Calculated properties

| Formula | Symmetry | System | Method | Energy of formation [eV per atom] | experiment |
|---|---|---|---|---|---|
| KMoF<sub>4</sub> | C2/m, monoclinic | - | DFT (r2SCAN) | -2.76 | - |
| TaCo<sub>2</sub>B<sub>3</sub> | P6/mmm, hexagonal | - | DFT (r2SCAN) | -0.12 | - |
| Sc<sub>2</sub>Pt<sub>2</sub>Al | Immm, orthorhombic | - | DFT (r2SCAN) | -1.20 | - |
| MnPdAs | F-43m, cubic | - | DFT (r2SCAN) | -0.40 | - |
| Tl<sub>2</sub>Ag<sub>2</sub>SnTe<sub>4</sub> | Fmm2, orthorhombic | - | hybrid DFT (HSE06) | -0.28 | - |
| KCuAu<sub>4</sub>S<sub>3</sub> | Ibam, orthorhombic | - | r2SCAN+rVV10 | -0.28 | - |
| Nb<sub>3</sub>Co<sub>4</sub>Sb<sub>4</sub> | P-43m, cubic | - | DFT-PBE | -0.27 | - |
| CaZn2N2 | Ibca | - | DFT (r2SCAN) | -0.36 | - |
| HfSbNS | P2<sub>1</sub>/m, monoclinic | - | DFT-PBE | -1.01 | - |
| SrCuScTe<sub>3</sub> | Cmcm, orthorhombic | - | r2SCAN+rVV10 | -1.31 | - |
| KBa<sub>2</sub>TaO<sub>5</sub> | P4/nmm, tetragonal | - | DFT (r2SCAN) | -2.89 | - |
| SrIn<sub>2</sub>P<sub>2</sub> | P6<sub>3</sub>/mmc, hexagonal | - | HSEsol | -0.72 | - |
| KAu<sub>2</sub>Al<sub>2</sub> | I4/mmm, tetragonal | nonmagnetic calculation | DFT (r2SCAN) | -0.36 | - |
| NbNF | Pmmn | - | r2SCAN+rVV10 | -2.00 | - |
| Al<sub>2</sub>SiCN<sub>2</sub> | P6<sub>3</sub>mc, hexagonal | - | DFT (r2SCAN) | -1.16 | - |
| MgO<sub>2</sub> | P6/mmm, hexagonal | - | DFT-PBE | -0.57 | MgO2 (Pa-3): formation enthalpy = -148.9 kcal/mol (298 K) |